ScTe (space group P6_3/mmc, #194), at a pressure of 4.5 GPa by HSE06 -> density of states within about 0.2 eV of the Fermi level 0.395 states/eV per atom
Ra3BaO4 (space group Cmmm) by r²SCAN+D4 -> formation energy -2.6 eV per atom